tungstenite (tungsten(IV) sulfide) (P6_3/mmc, hexagonal) was studied in GFN1-xTB (tight binding) (remark: doubtful: it relaxed to a cell whose proportions differ from the given one's by over 8%), where its me* equals 0.86 m_e.